| Formula | Space group | Case | Theory | Remark | Result |
|---|---|---|---|---|---|
| MgHfTiO5 | Cmc21 | +0.8% biaxial strain in the (001) plane | r2SCAN | - | distance from Hf to its farthest first-shell neighbor 2.217 angstrom; (001) out-of-plane strain -0.540 % |
| monoclinic VTiHfSe6 | Cm | ε_[010] = +3%, uniaxial | r2SCAN+D3(BJ) | - | distance from Hf to its farthest first-shell neighbor 2.656 angstrom; average transverse strain -0.836 % |
| HfMoSn2S8 | C2/m | +0.8% biaxial strain in the (001) plane | r2SCAN | - | distance from Hf to its farthest first-shell neighbor 2.552 angstrom; (001) out-of-plane strain -0.324 % |
| orthorhombic HfY2O5 | Cmcm | under biaxial strain of -1.2% in the (001) plane | r2SCAN | - | distance from Hf to its farthest first-shell neighbor 2.163 angstrom; (001) out-of-plane strain 0.873 % |
| monoclinic Au2TiHf | C2/m | ε_[100] = +2.4%, uniaxial | r2SCAN | - | distance from Hf to its farthest first-shell neighbor 3.836 angstrom; average transverse strain -0.741 % |
| monoclinic Hf6CN5 | C2/m | ε_[010] = -1.6%, uniaxial | PBEsol | - | distance from Hf to its farthest first-shell neighbor 2.287 angstrom; average transverse strain 0.433 % |
| HfZr2TiTe8 | P2/m | at 4 GPa | r2SCAN+D3(BJ) | - | distance from Hf to its farthest first-shell neighbor 2.827 angstrom; volumetric change -9.783 % |
| triclinic In2Nb3Hf | P1 | under biaxial strain of -1% in the (001) plane | r2SCAN | - | distance from Hf to its farthest first-shell neighbor 3.603 angstrom; (001) out-of-plane strain 0.918 % |
| monoclinic Hf2STe3 | C2/m | under biaxial strain of +3% in the (100) plane | r2SCAN+D3(BJ) | doubtful: the result may have an error that comes from the set-up or the analysis | distance from Hf to its farthest first-shell neighbor 2.939 angstrom |
| orthorhombic PbHf3O | Cmcm | under biaxial strain of -1% in the (010) plane | r2SCAN | - | distance from Hf to its farthest first-shell neighbor 2.381 angstrom; (010) out-of-plane strain 1.034 % |
| triclinic Hf12Te3S | P1 | - | r2SCAN | - | distance from Hf to its farthest first-shell neighbor 3.581 angstrom |
| orthorhombic Co6Hf3B3Si2Ge | Fmm2 | under biaxial strain of -2.25% in the (001) plane | r2SCAN | - | distance from Hf to its farthest first-shell neighbor 3.108 angstrom; (001) out-of-plane strain 2.038 % |
| orthorhombic VTiHf2O8 | Pmm2 | under 1.5 GPa pressure | r2SCAN | - | distance from Hf to its farthest first-shell neighbor 2.186 angstrom; volumetric change -0.818 % |
| orthorhombic PbRhHf | Pnma | - | r2SCAN | - | distance from Hf to its farthest first-shell neighbor 3.543 angstrom |
| monoclinic Pd4ZrHf3Ge4 | Cm | ε_[100] = -0.5%, uniaxial | r2SCAN | - | distance from Hf to its farthest first-shell neighbor 3.315 angstrom; average transverse strain 0.123 % |
| HfPtGe | Pnma | +0.5% biaxial strain in the (010) plane | r2SCAN | - | distance from Hf to its farthest first-shell neighbor 3.492 angstrom; (010) out-of-plane strain -0.494 % |
| monoclinic Mo3HfN4 | C2/m | ε_[001] = -2%, uniaxial | r2SCAN | - | distance from Hf to its farthest first-shell neighbor 2.240 angstrom; average transverse strain 0.454 % |
| orthorhombic Hf3B4 | Immm | under 5 GPa pressure | r2SCAN | - | distance from Hf to its farthest first-shell neighbor 2.729 angstrom; volumetric change -2.150 % |
| monoclinic HfCaNa2Te4 | P2/m | under biaxial strain of +1% in the (010) plane | HSE06 | - | distance from Hf to its farthest first-shell neighbor 2.951 angstrom; (010) out-of-plane strain -0.473 % |
| orthorhombic ZnRu4Ni2Hf | Amm2 | - | r2SCAN | - | distance from Hf to its farthest first-shell neighbor 2.765 angstrom |
| monoclinic Ti4HfN | C2/c | under biaxial strain of +1.2% in the (010) plane | r2SCAN | - | distance from Hf to its farthest first-shell neighbor 3.157 angstrom; (010) out-of-plane strain -1.064 % |
| HfCuPb | Pnma | +2% biaxial strain in the (100) plane | r2SCAN | - | distance from Hf to its farthest first-shell neighbor 3.434 angstrom; (100) out-of-plane strain -1.667 % |
| monoclinic NiPtHf2Si4 | Pm | under biaxial strain of +1.5% in the (001) plane | r2SCAN | - | distance from Hf to its farthest first-shell neighbor 3.496 angstrom; (001) out-of-plane strain -1.766 % |
| orthorhombic Ni4Zr2HfGe4 | Immm | - | r2SCAN | - | distance from Hf to its farthest first-shell neighbor 2.750 angstrom |
| monoclinic Ga2ZrHf | C2 | under biaxial strain of -3% in the (100) plane | r2SCAN | - | distance from Hf to its farthest first-shell neighbor 2.995 angstrom; (100) out-of-plane strain 1.727 % |
| HfZrMo4O16 | C2 | at 10 GPa | r2SCAN | - | distance from Hf to its farthest first-shell neighbor 2.199 angstrom; volumetric change -8.169 % |
| orthorhombic Rh5Hf | Cmmm | under biaxial strain of +1% in the (001) plane | r2SCAN | - | distance from Hf to its farthest first-shell neighbor 2.796 angstrom; (001) out-of-plane strain -0.994 % |
| monoclinic Hf2S3Te | C2/m | ε_[010] = -2%, uniaxial | r2SCAN+D3(BJ) | - | distance from Hf to its farthest first-shell neighbor 2.539 angstrom; average transverse strain 0.403 % |
| monoclinic V2ZrHfSe8 | P2/m | under 1 GPa pressure | rev-vdW-DF2 | - | distance from Hf to its farthest first-shell neighbor 2.644 angstrom; volumetric change -2.635 % |